Calculated properties

| compound | symmetry | case | theory | remark | formation energy E_f [eV] |
|---|---|---|---|---|---|
| TaAl2 | Pnma | neutral O_i center, 24-atom host supercell, Ta-rich regime | r²SCAN+D3(BJ)-ATM | doubtful: it includes the strain energy of another functional's geometry | -2.28 |